According to RPA+ on r2SCAN's orbitals, P diffusing interstitially in zinc-blende aluminum arsenide (charge state +1) (remark: r2SCAN's gap at that k-point is only 0.22 eV in one structure, and the RPA is unsure at small gaps) has a three-dimensional diffusion barrier of 0.78 eV.
According to r2SCAN meta-GGA, Ga migration by the vacancy mechanism in Ru [P63/mmc] (hcp, on Ru's site, paired with a vacancy of Ru) has a three-dimensional migration energy of 2.14 eV, a maximum saddle-point energy of jumps in which the solute moves of 0.75 eV, an activation energy for diffusion of 4.66 eV, a vacancy formation energy (Evf) of 2.89 eV and an impurity-vacancy binding energy (positive for attraction) of 0.37 eV.
According to r2SCAN on a learned potential's paths, Al diffusing interstitially in Ga7AlP8 [F-43m] (ion charge: 3, path: the easiest) has a diffusion energy barrier of 1.23 eV.
At the HSE06 hybrid DFT level, S migration by the interstitial mechanism in SiC (3C, charge 0) (remark: r2SCAN's barrier changed by +0.32 eV from the smaller supercell to the larger, so it may not be converged in the cell's size; this method missed its lab check) shows a three-dimensional diffusion barrier of 1.38 eV.
At the r2SCAN on a learned potential's paths level, Ru diffusing interstitially in L12 NbRu3 (path: the easiest) shows a diffusion energy barrier of 0.56 eV.
According to HSE06 hybrid DFT, Ti migration by the interstitial mechanism in GeO2 [P3121] (α-quartz, charge +2) (remark: At the highest saddle the closed shell isn't the lowest electronic state) has a three-dimensional migration energy of 2.20 eV.
At the HSE06 hybrid DFT level, P diffusing interstitially in β-gallium oxide (charge state +5) (remark: In r2SCAN a form with the displaced host atom further from the guest, or the host further rearranged, lies up to 0.2 eV below the lowest compact form) shows a ΔEm ([0 1 0] direction) of 2.33 eV.
At the r2SCAN meta-GGA level, migration of the Si_Cd–V_Cd pair in zinc-blende cadmium telluride (charge state 0) shows a three-dimensional migration energy of 1.93 eV and a maximum saddle-point energy of jumps in which the solute moves of 1.93 eV.
According to HSE06 hybrid DFT, Hf diffusing interstitially in θ-alumina (charge state +4) (remark: The lowest form distorts the whole of the smaller supercell, so paths through it had only the larger one's lighter search; In r2SCAN a form with the displaced host atom further from the guest, or the host further rearranged, lies up to 0.3 eV below the lowest compact form) has a ΔEm ([0 1 0] direction) of 2.10 eV.
At the HSE06 hybrid DFT level, Mn diffusing interstitially in zinc-blende boron arsenide (charge state 0, unpaired electrons: 3) shows a three-dimensional migration energy of 1.80 eV.
According to CCSD(T) embedded in RPA+, N migration by the vacancy mechanism in AlN (wurtzite, charge +3) (remark: not checked against measurements) has a migration energy for a nearest-neighbour jump of 3.07 Å of 3.04 eV.
According to r2SCAN meta-GGA, B diffusing interstitially in polar orthorhombic hafnium oxide (charge state +3) (remark: this method missed its lab check) has a barrier height for migration in the [0 0 1] direction of 0.71 eV.